Computed values

When AgCu2 in Cmcm is calculated with PBEsol, the θ_D from the mean sound velocity is 259.5 K. When Co3PdPt in R3m (opposite spins on successive (11-20) layers) is calculated with r²SCAN+rVV10, the magnetic moment is 0.0 Bohr magnetons per atom. We ran r2SCAN on Se2V in P42/mnm (remark: doubtful: it relaxed to a cell whose proportions differ from the given one's by over 8%) and found that its mean atomic volume is 22 Å³ per atom. When Ag8Li in P-3m1 (-0.75% uniaxial strain along [0001]) is calculated with CHGNet 0.3.0 (machine-learned potential), the total energy per atom referenced to zero strain is 0.184 meV per atom and the uniaxial stress (tension positive) is -0.421 GPa.